Calculated properties

Formula, Space group, Functional, Result
LiBiAc2I6, Cm, r2SCAN+D4, theoretical density 5.79 g/cc; ΔE vs. competing phases 60 meV atom⁻¹
Li4O7Os2, P-1, DFT-r2SCAN, net magnetic moment μ 0.0 Bohr magnetons per atom
MnMo2Si2, P4/mbm, DFT-r2SCAN, V/N 14 Å3/atom
Cs3F4S2Sb, P-1, r2SCAN+rVV10, net magnetic moment μ 0.0 Bohr magnetons per atom
Gd3MoO6, R-3, DFT-PBE, enthalpy of formation -2.9 eV atom⁻¹
RuSSe, Pmn21, DFT-r2SCAN, net magnetic moment μ 0.0 Bohr magnetons per atom
RbPaS3, P63/mmc, DFT-HSE06, computed minimum direct energy gap 2.02 eV
Cs2N2SZn3, P21, DFT-r2SCAN, net magnetic moment μ 0.0 Bohr magnetons per atom